{"compound": "RbMoN2", "space_group": "#166", "system": "treated as non-magnetic", "method": "PBE", "density ρ [g/cc]": 6.25, "cohesive energy [eV per atom]": 4.45, "Fermi-level density of states [per eV per atom]": 1.01}
{"compound": "LuAlCO", "space_group": "#186", "method": "r2SCAN", "density ρ [g/cc]": 7.52, "ΔE vs. competing phases [meV/atom]": -1, "cohesive energy [eV per atom]": 6.48}
{"compound": "Au2TeS", "space_group": "#31", "method": "r²SCAN+D4", "density ρ [g/cc]": 8.83}
{"compound": "NaRuSb", "space_group": "P4/nmm", "system": "no spin", "method": "r2SCAN", "density ρ [g/cc]": 6.11, "cohesive energy [eV per atom]": 3.62, "Fermi-level density of states [per eV per atom]": 0.29}
{"compound": "Pb(OH)I", "space_group": "P3m1", "experiment": "Pb(OH)I (orthorhombic): density = 6.83 g/cm³ (293 K)", "method": "r²SCAN+rVV10", "density ρ [g/cc]": 6.82, "ΔE vs. competing phases [meV/atom]": 72, "cohesive energy [eV per atom]": 3.43}
{"compound": "Na2SiB3", "space_group": "#166", "method": "r²SCAN+rVV10", "density ρ [g/cc]": 2.02, "ΔE vs. competing phases [meV/atom]": 46, "cohesive energy [eV per atom]": 4.41}
{"compound": "Si3As2P", "space_group": "Amm2", "method": "r2SCAN", "density ρ [g/cc]": 2.92, "cohesive energy [eV per atom]": 3.98}
{"compound": "Ti4CrGa3", "space_group": "#140", "method": "r2SCAN", "density ρ [g/cc]": 5.94, "cohesive energy [eV per atom]": 4.28}